Compound; Symmetry; System; Theory; Lowest optical phonon at the zone centre (negative if imaginary) [cm⁻¹]
GeSi3; Imm2, #44; -; PBE; 79.68
Y2Sc3InP6; Cm, #8; -; PET-OMat-S (machine-learned potential); 57.90
Nb2Si3C5; R3m; -; MACE-MPA-0 (machine-learned potential); -34.22
rocksalt AlN; -; biaxial ε_∥ = -3%, (110) plane; r2SCAN; 486.5
SnBiSbSe4; -; sheet; PBEsol; 31.18
SiGe; P6_3mc, #186; biaxial ε_∥ = -4.5%, (11-20) plane; GFN1-xTB (tight binding); 42.36
rock-salt CdS; Fm-3m; +4.5% biaxial strain in the (001) plane, other dimensions held; PBEsol; 37.95
γ-MoC; P-6m2, #187; -; PET-MAD-S 1.6 (machine-learned potential); 510.3
TaTi2C2N; P-3m1, #164; -; PET-OMAD-S (machine-learned potential); 158.7
Al3Co; Imm2, #44; -; MACE-MPA-0 (machine-learned potential); 185.5
YbSi; Cmcm, #63; +1.6% strain along [100], no Poisson relaxation; r2SCAN; 82.71
trigonal Se; -; biaxial ε_∥ = +0.8%, (0001) plane; optB88-vdW; 113.4